DFT-r2SCAN gives orthorhombic TaMoRh₈ in Cmmm, #65 a transverse speed of sound in a polycrystal of 3.267 km/s and an elastic Debye temperature of 446.9 K.
MS0 predicts that the trigonal HgGeSe (11-20) surface in P3m1, #156 (3.9 Å thick) (remark: doubtful: it includes the strain energy of another functional's geometry) has a surface energy of 0.2 J/m².
DFT (LDA) gives monoclinic Cs₂RbKCd₄Sb₄ in C2/m, #12 (remark: doubtful: it includes the strain energy of another functional's geometry) an energy of mixing from CsKCd2Sb2 and CsRbCd2Sb2 in the P-3m1 structure of 2.137 meV/atom.
PET-OMAD-S (machine-learned potential) predicts that Hf incorporated on the Pd sublattice (HfPd) in trigonal palladium ditelluride (PdTe₂) in P-3m1, #164 (sublattice concentration 1/9) has a substitution energy of 0.0 eV.